Task: estimate the hybrid DFT (HSE06) result for GdAgTl₂I₆ (P3̄, No. 147).
Answer: calculated smallest direct gap 3.35 eV and calculated Eg (with SOC) 2.97 eV

Task: estimate the hybrid DFT (HSE06) result for OsBr4 (Pbca).
Answer: calculated smallest direct gap 0.97 eV

Q: What does hybrid DFT (HSE06) give for Cu₂Ba₂O₅ (Pna2₁, No. 33)?
A: The calculated smallest direct gap is 2.70 eV and the calculated Eg (with SOC) is 2.54 eV.

Q: What does hybrid DFT (HSE06) give for La2CoRhO6 (P21/c)?
A: The calculated smallest direct gap is 1.29 eV.

Task: estimate the hybrid DFT (HSE06) result for Al2O3 (R-3).
Answer: calculated smallest direct gap 7.90 eV and calculated Eg (with SOC) 7.87 eV
As measured, Al2O3 (sapphire, R-3c) has a band gap of 9.0 eV (300 K). As measured, Al2O3 (α (sapphire), R-3c) has a band gap of 8.8 eV.

Task: estimate the hybrid DFT (HSE06) result for Na3CrH6 (R-3).
Answer: calculated smallest direct gap 4.90 eV

Task: estimate the hybrid DFT (HSE06) result for UKOS₂ (P2₁/m, No. 11).
Answer: calculated smallest direct gap 3.08 eV

Task: estimate the hybrid DFT (HSE06) result for VNaN₂ (I4̄2d, No. 122).
Answer: calculated smallest direct gap 2.55 eV and calculated Eg (with SOC) 2.43 eV

Task: estimate the DFT (r2SCAN) result for HfGaInF₆ (C2, No. 5).
Answer: calculated smallest direct gap 4.27 eV and calculated Eg (with SOC) 3.79 eV

Q: What does hybrid DFT (HSE06) give for C₁₄H₁₁NO (P2₁, No. 4)?
A: The calculated smallest direct gap is 3.67 eV and the calculated Eg (with SOC) is 3.64 eV.

Q: What does hybrid DFT (HSE06) give for TlRbCl₃ (R3̄, No. 148)?
A: The calculated smallest direct gap is 2.66 eV, the calculated Eg (with SOC) is 2.20 eV and the calculated minimum direct band gap with spin-orbit coupling is 2.64 eV.

Task: estimate the hybrid DFT (HSE06) result for Sc2OI3 (C2/m).
Answer: calculated smallest direct gap 1.27 eV, calculated Eg (with SOC) 0.84 eV and calculated minimum direct band gap with spin-orbit coupling 1.27 eV

Q: What does hybrid DFT (HSE06) give for FeMgPb₂O₆ (R3, No. 146)?
A: The calculated smallest direct gap is 0.81 eV.

Q: What does hybrid DFT (HSE06) give for MnNaCsBr₄ (P2₁/m, No. 11)?
A: The calculated smallest direct gap is 4.74 eV.

Task: estimate the r²SCAN+U result for MgFe4(PO4)4 (P-1).
Answer: calculated smallest direct gap 1.79 eV

Task: estimate the hybrid DFT (HSE06) result for plutonium(IV) iodide (P1̄, No. 2).
Answer: calculated smallest direct gap 0.35 eV

Q: What does hybrid DFT (HSE06) give for HfGe₂O₆ (C2/c, No. 15)?
A: The calculated smallest direct gap is 5.99 eV, the calculated Eg (with SOC) is 5.97 eV and the calculated minimum direct band gap with spin-orbit coupling is 5.99 eV.

Task: estimate the hybrid DFT (HSE06) result for FeAsO₂Cl (P2₁/m, No. 11).
Answer: calculated smallest direct gap 3.63 eV

Task: estimate the hybrid DFT (HSE06) result for Al₄NiZnO₈ (R3m, No. 160).
Answer: calculated smallest direct gap 4.32 eV

Task: estimate the hybrid DFT (HSE06) result for HfEr₂S₅ (Pnma, No. 62) (remark: 4f levels left out).
Answer: calculated smallest direct gap 2.07 eV, calculated Eg (with SOC) 2.02 eV and calculated minimum direct band gap with spin-orbit coupling 2.02 eV

Task: estimate the hybrid DFT (HSE06) result for Cs2AgCrS4 (Fddd).
Answer: calculated smallest direct gap 0.98 eV

Q: What does hybrid DFT (HSE06) give for Ag2Ga2Te3Se (C2)?
A: The calculated smallest direct gap is 1.26 eV, the calculated Eg (with SOC) is 1.08 eV and the calculated minimum direct band gap with spin-orbit coupling is 1.08 eV.

Q: What does hybrid DFT (HSE06) give for Na3Tc2O6 (C2/m)?
A: The calculated smallest direct gap is 0.69 eV.

Q: What does hybrid DFT (HSE06) give for SnIn₂K₂O₆ (C2/m, No. 12)?
A: The calculated smallest direct gap is 3.96 eV, the calculated Eg (with SOC) is 3.85 eV and the calculated minimum direct band gap with spin-orbit coupling is 3.96 eV.

Q: What does hybrid DFT (HSE06) give for ZnInAlSe4 (I-4)?
A: The calculated smallest direct gap is 2.47 eV, the calculated Eg (with SOC) is 2.32 eV and the calculated minimum direct band gap with spin-orbit coupling is 2.32 eV.

Task: estimate the hybrid DFT (HSE06) result for Zn₂P₃Cl (C2/c, No. 15).
Answer: calculated smallest direct gap 2.73 eV and calculated Eg (with SOC) 2.45 eV

Q: What does hybrid DFT (HSE06) give for BeSiAsP (I2₁2₁2₁, No. 24)?
A: The calculated smallest direct gap is 1.72 eV and the calculated Eg (with SOC) is 1.46 eV.

Q: What does hybrid DFT (HSE06) give for CaMnFeF6 (P42nm)?
A: The calculated smallest direct gap is 3.81 eV.

Q: What does hybrid DFT (HSE06) give for FeSb4 (C2221)?
A: The calculated smallest direct gap is 0.96 eV, the calculated Eg (with SOC) is 0.79 eV and the calculated minimum direct band gap with spin-orbit coupling is 0.89 eV.

Task: estimate the hybrid DFT (HSE06) result for KH₃S₂O₈ (P2₁/c, No. 14).
Answer: calculated smallest direct gap 7.75 eV and calculated Eg (with SOC) 7.73 eV

Task: estimate the hybrid DFT (HSE06) result for Cs₂Sb₄O₁₁ (C2/m, No. 12).
Answer: calculated smallest direct gap 3.84 eV, calculated Eg (with SOC) 3.81 eV and calculated minimum direct band gap with spin-orbit coupling 3.84 eV

Q: What does hybrid DFT (HSE06) give for C₂₆H₂₂Ag₂F₁₄O₄S₂ (P1̄, No. 2)?
A: The calculated smallest direct gap is 4.33 eV and the calculated Eg (with SOC) is 4.29 eV.